{"compound": "bare CoSi2(111), ending in a Si-Co-Si trilayer", "system": "surface Co atom (bonded to 7 Si, and to P of the adsorbate; 0.4 Å below the adsorbate-free surface's top heavy atom) beside intact adsorbed PH3, coverage 0.91 per nm²", "method": "r²SCAN+rVV10", "distance from Co to its nearest bonded Si neighbour [Å]": 2.29, "maximum Co–Si bond length [Å]": 2.50, "surface–adsorbate Co–P bond length [Å]": 2.15}